- monoclinic Al2 Ga1 N4 Sc1 (Cm), ε = -4.5% along [010], all other strain components zero: r2SCAN meta-GGA electron effective mass m* 0.32 m0
- rhombohedral Li2 Nb1 O6 Ta1 (R-3): PW91 electron effective mass m* 0.60 m0
- GeBi3SbTe7 (P3m1), +1.2% biaxial strain in the (0001) plane: r2SCAN+rVV10 electron effective mass m* 0.15 m0
- monoclinic Ge3 N8 Si3 (Cc), -0.75% biaxial strain parallel to (001): DFT (PBE) electron effective mass m* 0.38 m0
- Cd5S2Se2Te (I-4m2), -4.5% uniaxial strain along [001]: DFT (PBEsol) electron effective mass m* 0.06 m0
- NaTcO4 (I41/a), at 3 GPa: DFT (PBE) electron effective mass m* 2.58 m0
- Mg3Zn5O8 (Pm), +2% uniaxial strain along [001], other dimensions held: r2SCAN meta-GGA electron effective mass m* 0.27 m0
- cubic Ba2 O6 Pb1 Zr1 (Fm-3m), -3% biaxial strain parallel to (001): DFT (PBEsol) electron effective mass m* 0.36 m0
- Ge4SnSiN8 (R3m), +0.5% biaxial strain in the (0001) plane: DFT (PBEsol) electron effective mass m* 0.43 m0
- vacancy-ordered double perovskite cesium hexachloroplumbate(IV): r2SCAN meta-GGA electron effective mass m* 0.54 m0
- bismuth(III) sulfide (Bi2S3), 2D sheet, under an in-plane biaxial strain of +2%: LDA (VWN) electron effective mass m* 0.19 m0
- trigonal Cd4 S1 Se2 Te1 (P3m1): GLLB-SC electron effective mass m* 0.10 m0
- Föppl-structure lithium peroxide, +0.75% biaxial strain parallel to (0001): r2SCAN meta-GGA electron effective mass m* 0.90 m0
- hexagonal lutetium phosphate (LuPO4) (P6_222), at the lattice parameters of CePO4: TPSS electron effective mass m* 0.49 m0
- cubic K2SnCl6 (Fm-3m): DFT-LDA electron effective mass m* 0.33 m0
- monoclinic O4 Si1 Sn1 (P2): DFT (PBE) electron effective mass m* 0.49 m0